DFT results

Q: What does BLYP give for Pd3Si2 (space group R-3m) (under biaxial strain of -1.2% in the (0001) plane)?
A: The density of states within about 0.2 eV of the Fermi level is 0.431 states/eV per atom.

Q: What does WC give for CoRh2Pt (space group I-4m2)?
A: The density of states within about 0.2 eV of the Fermi level is 1.436 states/eV per atom, the mean Fermi velocity is 2.990 10⁵ m/s, the spin polarisation near the Fermi level is -17.86 % and the largest spin moment on one atom is 1.852 μB.

Q: What does rVV10+SOC give for FeCu4S4 (space group I-42m) (pressure: 4.5 GPa)?
A: The density of states within about 0.2 eV of the Fermi level is 0.358 states/eV per atom, the largest spin moment on one atom is 2.876 μB and the largest orbital moment on one atom, in size is 0.016 μB.

Q: What does hybrid DFT (HSE06) give for Nb6ReAl (space group Pm-3)?
A: The density of states within about 0.2 eV of the Fermi level is 0.408 states/eV per atom.

Q: What does DFT-PBEsol give for Ag2CoAl3 (space group P4/mmm) (using the Ir2CoAl3 cell parameters)?
A: The density of states within about 0.2 eV of the Fermi level is 0.403 states/eV per atom.

Q: What does DFT (r2SCAN) give for Ba2CuAu (space group P63/mmc) (under uniaxial strain of +1.5% in the [1-100] direction, other dimensions fixed)?
A: The density of states within about 0.2 eV of the Fermi level is 0.647 states/eV per atom, the energy relative to the unstrained cell is 1.199 meV/atom and the uniaxial stress, positive in tension is 0.672 GPa.

Task: estimate the r2SCAN+D3(BJ)-ATM result for AuAg3 (space group I4/mmm) (under biaxial strain of -3% in the (001) plane).
Answer: density of states within about 0.2 eV of the Fermi level 0.244 states/eV per atom, mean Fermi velocity 13.69 10⁵ m/s, energy relative to the unstrained cell 11.28 meV/atom and mean in-plane stress, positive in tension -3.761 GPa

Task: estimate the MS-B86bl result for CaLaCuGa (space group F-43m).
Answer: density of states within about 0.2 eV of the Fermi level 0.665 states/eV per atom and mean Fermi velocity 4.509 10⁵ m/s

Q: What does DFT (LDA) give for MoPd4 (space group R-3m) (under biaxial strain of +1.5% in the (0001) plane)?
A: The density of states within about 0.2 eV of the Fermi level is 1.351 states/eV per atom.

Task: estimate the DFT (r2SCAN) result for TaSn (space group P6/mmm).
Answer: density of states within about 0.2 eV of the Fermi level 0.515 states/eV per atom, Drude plasma energy (mean over directions) 3.421 eV, Drude plasma energy (in the basal plane) 3.887 eV, Drude plasma energy (along c) 2.211 eV, resistivity times mean free path, ρλ (mean over directions) 20.36 10⁻¹⁶ Ω m² and resistivity times mean free path, ρλ (in the basal plane) 15.62 10⁻¹⁶ Ω m²

Q: What does SOGGA give for Cu2Te2S (space group C2/m) (under biaxial strain of -3% in the (001) plane)?
A: The density of states within about 0.2 eV of the Fermi level is 0.512 states/eV per atom, the energy relative to the unstrained cell is 3.567 meV/atom and the mean in-plane stress, positive in tension is -0.314 GPa.

Q: What does r2SCAN-L give for B2 NiMn (+1.5% strain applied along the [111] axis)?
A: The density of states within about 0.2 eV of the Fermi level is 0.712 states/eV per atom, the mean Fermi velocity is 3.352 10⁵ m/s, the spin polarisation near the Fermi level is -56.09 %, the largest spin moment on one atom is 3.714 μB, the energy relative to the unstrained cell is 4.237 meV/atom and the uniaxial stress, positive in tension is 3.593 GPa.

Task: estimate the HISS result for In2Au3Sb5 (space group R3m).
Answer: density of states within about 0.2 eV of the Fermi level 0.458 states/eV per atom

Task: estimate the DFT (LDA) result for Ni5Al3 (space group Cmmm) (under biaxial strain of +3% in the (010) plane).
Answer: density of states within about 0.2 eV of the Fermi level 0.442 states/eV per atom, energy relative to the unstrained cell 14.66 meV/atom and mean in-plane stress, positive in tension 6.539 GPa

Q: What does rMS-RPBEl give for Sc2CH2 (space group P-3m1) (under biaxial strain of +1% in the (0001) plane)?
A: The density of states within about 0.2 eV of the Fermi level is 0.121 states/eV per atom, the energy relative to the unstrained cell is 1.654 meV/atom and the mean in-plane stress, positive in tension is 2.643 GPa.

Q: What does DFT-PBEsol give for Ba2Mn2FeCoP4 (space group C222) (at 9 GPa)?
A: The density of states within about 0.2 eV of the Fermi level is 0.626 states/eV per atom.

Task: estimate the hybrid DFT (HSE06) result for ZrIn2Ga (space group I4/mmm) (pressure: 1.5 GPa).
Answer: density of states within about 0.2 eV of the Fermi level 0.256 states/eV per atom and mean Fermi velocity 8.475 10⁵ m/s

Q: What does DFT (r2SCAN) give for Nb2Pt (space group I4/mcm) (pressure: 12 GPa)?
A: The density of states within about 0.2 eV of the Fermi level is 0.865 states/eV per atom.

Task: estimate the DFT-PBEsol result for Mg3PtZn2 (space group P4/mmm) (on the lattice of Mg3PtAu2).
Answer: density of states within about 0.2 eV of the Fermi level 0.286 states/eV per atom, Drude plasma energy (mean over directions) 7.307 eV, Drude plasma energy (in the basal plane) 7.339 eV, Drude plasma energy (along c) 7.243 eV, resistivity times mean free path, ρλ (mean over directions) 10.18 10⁻¹⁶ Ω m² and resistivity times mean free path, ρλ (in the basal plane) 10.06 10⁻¹⁶ Ω m²

Q: What does optB88-vdW give for platinum monoboride (PtB) (space group I41/amd)?
A: The density of states within about 0.2 eV of the Fermi level is 0.332 states/eV per atom.

Q: What does r2SCAN+D3(BJ)-ATM give for TaV2 Laves phase (space group Fd-3m) (under biaxial strain of -1.6% in the (111) plane)?
A: The density of states within about 0.2 eV of the Fermi level is 1.349 states/eV per atom, the energy relative to the unstrained cell is 3.664 meV/atom and the mean in-plane stress, positive in tension is -3.581 GPa.

Q: What does DFT (LDA) give for Ca3Mg (space group Pm-3m)?
A: The density of states within about 0.2 eV of the Fermi level is 1.274 states/eV per atom and the mean Fermi velocity is 2.921 10⁵ m/s.

Q: What does DFT-PBEsol give for Ta2Ti3C2N3 (space group P3m1)?
A: The density of states within about 0.2 eV of the Fermi level is 0.753 states/eV per atom and the largest spin moment on one atom is 0.183 μB.

Task: estimate the DFT-PBEsol result for NiGaSn (space group F-43m).
Answer: density of states within about 0.2 eV of the Fermi level 0.351 states/eV per atom, mean Fermi velocity 9.358 10⁵ m/s, shear modulus (Hill average) 42.92 GPa, Young's modulus (Hill average) 113.2 GPa, elastic constant C11 161.2 GPa and elastic constant C12 75.40 GPa

Task: estimate the vdW-DF3-opt2 result for WPtS2Se2 (space group C2/m).
Answer: density of states within about 0.2 eV of the Fermi level 0.466 states/eV per atom

Task: estimate the DFT-PBEsol result for Lu3HfPd4 (space group Cm) (+1.6% strain applied along the [001] axis).
Answer: density of states within about 0.2 eV of the Fermi level 0.585 states/eV per atom, energy relative to the unstrained cell 1.519 meV/atom and uniaxial stress, positive in tension 1.443 GPa

Task: estimate the DFT (r2SCAN) result for LaRuSi (space group P4/nmm).
Answer: density of states within about 0.2 eV of the Fermi level 0.696 states/eV per atom

Q: What does DFT (r2SCAN) give for NbRh2Zn (space group I4/mmm)?
A: The density of states within about 0.2 eV of the Fermi level is 0.351 states/eV per atom and the mean Fermi velocity is 5.924 10⁵ m/s.

Q: What does WC give for PtPdSi (space group F-43m)?
A: The density of states within about 0.2 eV of the Fermi level is 0.469 states/eV per atom and the mean Fermi velocity is 6.317 10⁵ m/s.

Task: estimate the HSEsol result for Ru2N (space group P63/mmc).
Answer: density of states within about 0.2 eV of the Fermi level 0.691 states/eV per atom

Task: estimate the DFT (r2SCAN) result for Sr2Au (space group Cmce).
Answer: density of states within about 0.2 eV of the Fermi level 0.787 states/eV per atom

Task: estimate the DFT-PBEsol result for Hf2Mn3Ga (space group R-3m) (under biaxial strain of +1% in the (0001) plane).
Answer: density of states within about 0.2 eV of the Fermi level 1.017 states/eV per atom, energy relative to the unstrained cell 3.336 meV/atom and mean in-plane stress, positive in tension 3.672 GPa